DFT results

[DFT-r2SCAN] Ga4 La2 Rh3 Zn1 in P-4m2: mean atoms-in-molecules (AIM) charge on La = 1.58 e, mean atoms-in-molecules (AIM) charge on Rh = -1.10 e, mean atoms-in-molecules (AIM) charge on Zn = -0.12 e, mean atoms-in-molecules (AIM) charge on Ga = 0.06 e
[r2SCAN+rVV10] Br5 F1 Hf1 Rb2 in I4mm: mean atoms-in-molecules (AIM) charge on Rb = 0.88 e, mean atoms-in-molecules (AIM) charge on Hf = 2.44 e, mean atoms-in-molecules (AIM) charge on Br = -0.69 e, mean atoms-in-molecules (AIM) charge on F = -0.74 e
[DFT-r2SCAN] Au1 Li3 O3 in P42/mnm: mean atoms-in-molecules (AIM) charge on Li = 0.89 e, mean atoms-in-molecules (AIM) charge on Au = 1.03 e, mean atoms-in-molecules (AIM) charge on O = -1.23 e
[DFT-r2SCAN] InCm2SbO7 in Imma: mean atoms-in-molecules (AIM) charge on In = 1.99 e, ⟨q_Bader⟩(Cm) = 2.16 e, mean atoms-in-molecules (AIM) charge on Sb = 3.06 e, mean atoms-in-molecules (AIM) charge on O = -1.34 e
[DFT-r2SCAN] Be2 F8 In1 K1 in C2/m: mean atoms-in-molecules (AIM) charge on K = 0.93 e, mean atoms-in-molecules (AIM) charge on Be = 1.78 e, mean atoms-in-molecules (AIM) charge on In = 2.25 e, mean atoms-in-molecules (AIM) charge on F = -0.84 e
[DFT-r2SCAN] Be1 Ga2 S4 in I-4: mean atoms-in-molecules (AIM) charge on Be = 1.68 e, mean atoms-in-molecules (AIM) charge on Ga = 1.32 e, mean atoms-in-molecules (AIM) charge on S = -1.08 e
[r2SCAN+rVV10] As1 Te1 U1 in P4/nmm: mean atoms-in-molecules (AIM) charge on U = 1.65 e, mean atoms-in-molecules (AIM) charge on As = -0.68 e, mean atoms-in-molecules (AIM) charge on Te = -0.97 e
[DFT-r2SCAN] Ge1 Li3 S8 Sc3 in R-3m: mean atoms-in-molecules (AIM) charge on Li = 0.90 e, mean atoms-in-molecules (AIM) charge on Sc = 1.88 e, mean atoms-in-molecules (AIM) charge on Ge = 1.45 e, mean atoms-in-molecules (AIM) charge on S = -1.23 e
[DFT-r2SCAN] Ca2 O5 Te1 in P21/c: mean atoms-in-molecules (AIM) charge on Ca = 1.62 e, mean atoms-in-molecules (AIM) charge on Te = 3.43 e, mean atoms-in-molecules (AIM) charge on O = -1.33 e
[DFT-r2SCAN] Au3 La3 Si2 in Cmcm: mean atoms-in-molecules (AIM) charge on La = 1.60 e, mean atoms-in-molecules (AIM) charge on Au = -1.27 e, mean atoms-in-molecules (AIM) charge on Si = -0.50 e
[r2SCAN+rVV10] C8H9BCuF6N4 in P4/nbm: mean atoms-in-molecules (AIM) charge on Cu = 1.22 e, mean atoms-in-molecules (AIM) charge on B = 2.51 e, mean atoms-in-molecules (AIM) charge on C = 0.57 e, mean atoms-in-molecules (AIM) charge on N = -1.31 e, mean atoms-in-molecules (AIM) charge on H = 0.23 e, mean atoms-in-molecules (AIM) charge on F = -0.85 e
[r2SCAN+rVV10] Br8 Ge3 Li2 in C2/m: mean atoms-in-molecules (AIM) charge on Li = 0.91 e, mean atoms-in-molecules (AIM) charge on Ge = 1.00 e, mean atoms-in-molecules (AIM) charge on Br = -0.60 e
[DFT-r2SCAN] Ag1 Au1 Mg1 Sr1 in R3m: mean atoms-in-molecules (AIM) charge on Sr = 1.39 e, mean atoms-in-molecules (AIM) charge on Mg = 1.44 e, mean atoms-in-molecules (AIM) charge on Ag = -1.08 e, mean atoms-in-molecules (AIM) charge on Au = -1.76 e
[DFT-r2SCAN] Rb3Ca2PbF9 in P-3m1: mean atoms-in-molecules (AIM) charge on Rb = 0.91 e, mean atoms-in-molecules (AIM) charge on Ca = 1.66 e, mean atoms-in-molecules (AIM) charge on Pb = 1.58 e, mean atoms-in-molecules (AIM) charge on F = -0.85 e
[DFT-r2SCAN] Ti5Ru6As in Immm: mean atoms-in-molecules (AIM) charge on Ti = 1.44 e, mean atoms-in-molecules (AIM) charge on Ru = -1.15 e, mean atoms-in-molecules (AIM) charge on As = -0.32 e
[DFT-r2SCAN] Ga1 P1 Rh2 in P21/c: mean atoms-in-molecules (AIM) charge on Rh = -0.30 e, mean atoms-in-molecules (AIM) charge on Ga = 0.58 e, mean atoms-in-molecules (AIM) charge on P = 0.02 e
[r2SCAN+rVV10] C8H5NO5 in P21/c: mean atoms-in-molecules (AIM) charge on C = 0.43 e, mean atoms-in-molecules (AIM) charge on H = 0.13 e, mean atoms-in-molecules (AIM) charge on O = -0.88 e, mean atoms-in-molecules (AIM) charge on N = 0.35 e
[DFT-r2SCAN] Sb1 Sn2 Zr8 in C2/m: mean atoms-in-molecules (AIM) charge on Zr = 0.58 e, mean atoms-in-molecules (AIM) charge on Sn = -1.52 e, mean atoms-in-molecules (AIM) charge on Sb = -1.59 e
[r2SCAN+rVV10] Br6 Ca1 Hf1 in P-31m: mean atoms-in-molecules (AIM) charge on Ca = 1.56 e, mean atoms-in-molecules (AIM) charge on Hf = 2.32 e, mean atoms-in-molecules (AIM) charge on Br = -0.65 e
[DFT-r2SCAN] Ag1 Al2 Au4 Mg1 in R-3m: mean atoms-in-molecules (AIM) charge on Mg = 1.64 e, mean atoms-in-molecules (AIM) charge on Ag = 0.15 e, mean atoms-in-molecules (AIM) charge on Au = -1.28 e, mean atoms-in-molecules (AIM) charge on Al = 1.66 e
[DFT-r2SCAN] Ge13 Rh4 Sm3 in Pm-3n: mean atoms-in-molecules (AIM) charge on Sm = 1.58 e, mean atoms-in-molecules (AIM) charge on Rh = -0.82 e, mean atoms-in-molecules (AIM) charge on Ge = -0.11 e
[DFT-r2SCAN] HfNb2As in Cmcm: mean atoms-in-molecules (AIM) charge on Hf = 1.16 e, mean atoms-in-molecules (AIM) charge on Nb = 0.24 e, mean atoms-in-molecules (AIM) charge on As = -1.65 e
[r2SCAN+rVV10] Cl6 K1 Mg1 Rh1 in P312: mean atoms-in-molecules (AIM) charge on K = 0.88 e, mean atoms-in-molecules (AIM) charge on Mg = 1.73 e, mean atoms-in-molecules (AIM) charge on Rh = 1.04 e, mean atoms-in-molecules (AIM) charge on Cl = -0.61 e
[DFT-r2SCAN] La2 Pt9 Rh1 in Cmmm: mean atoms-in-molecules (AIM) charge on La = 1.79 e, mean atoms-in-molecules (AIM) charge on Rh = -0.07 e, mean atoms-in-molecules (AIM) charge on Pt = -0.39 e
[DFT-r2SCAN] NaMg3(HAsO4)2(AsO4) in C2/c: mean atoms-in-molecules (AIM) charge on Na = 0.89 e, mean atoms-in-molecules (AIM) charge on Mg = 1.78 e, mean atoms-in-molecules (AIM) charge on H = 0.66 e, mean atoms-in-molecules (AIM) charge on As = 2.86 e, mean atoms-in-molecules (AIM) charge on O = -1.34 e
[r2SCAN+U] Cr1 O6 Ta1 Zr1 in P42nm: mean atoms-in-molecules (AIM) charge on Cr = 1.93 e, mean atoms-in-molecules (AIM) charge on Zr = 2.71 e, mean atoms-in-molecules (AIM) charge on Ta = 3.05 e, mean atoms-in-molecules (AIM) charge on O = -1.28 e
[DFT-r2SCAN] Ge2 O7 Sr1 Zr1 in C2: mean atoms-in-molecules (AIM) charge on Sr = 1.66 e, mean atoms-in-molecules (AIM) charge on Zr = 2.74 e, mean atoms-in-molecules (AIM) charge on Ge = 2.49 e, mean atoms-in-molecules (AIM) charge on O = -1.34 e
[DFT-r2SCAN] C2 Co1 La1 Mn1 in I-4m2: mean atoms-in-molecules (AIM) charge on La = 1.52 e, mean atoms-in-molecules (AIM) charge on Mn = 0.90 e, mean atoms-in-molecules (AIM) charge on Co = 0.33 e, mean atoms-in-molecules (AIM) charge on C = -1.38 e
[r2SCAN+rVV10] Cl10 Nb1 P1 in P-1: mean atoms-in-molecules (AIM) charge on Nb = 2.47 e, mean atoms-in-molecules (AIM) charge on P = 3.00 e, mean atoms-in-molecules (AIM) charge on Cl = -0.55 e
[DFT-r2SCAN] K1 La1 S3 Zn1 in Pnma: mean atoms-in-molecules (AIM) charge on K = 0.82 e, mean atoms-in-molecules (AIM) charge on La = 1.94 e, mean atoms-in-molecules (AIM) charge on Zn = 0.89 e, mean atoms-in-molecules (AIM) charge on S = -1.22 e
[DFT-r2SCAN] Ca3 Cu7 Ge4 in Imm2: mean atoms-in-molecules (AIM) charge on Ca = 1.36 e, mean atoms-in-molecules (AIM) charge on Cu = -0.24 e, mean atoms-in-molecules (AIM) charge on Ge = -0.61 e
[DFT-r2SCAN] Al3 Sr2 Zn5 in P-4m2: mean atoms-in-molecules (AIM) charge on Sr = 1.34 e, mean atoms-in-molecules (AIM) charge on Zn = -0.51 e, mean atoms-in-molecules (AIM) charge on Al = -0.05 e